* Mn3VSe4 [P-43m]: r²SCAN+U+rVV10 and HSE06 largest thickness-shear coupling k² 1.7 %, maximum clamped-film piezoelectric constant e31,f 0.13 C/m2, energy harvesting figure of merit in the optimum orientation 0.25 GPa
* CaMg3Si4O12 [C2]: DFT-r2SCAN largest thickness-shear coupling k² 0.9 %, maximum clamped-film piezoelectric constant e31,f 0.28 C/m2, energy harvesting figure of merit in the optimum orientation 1.2 GPa
* SnGeO4 [I41md]: DFT-r2SCAN largest thickness-shear coupling k² 0.1 %, maximum clamped-film piezoelectric constant e31,f 0.19 C/m2, energy harvesting figure of merit in the optimum orientation 0.2 GPa
* Mg4P6N12Te [I-43m, No. 217]: DFT-r2SCAN largest thickness-shear coupling k² 1.9 %, maximum clamped-film piezoelectric constant e31,f 0.35 C/m2, energy harvesting figure of merit in the optimum orientation 1.8 GPa